{"formula": "Nb3Mo3Al2", "sg": "R32", "xc": "revTPSS", "volume [Å³ per atom]": 16.0}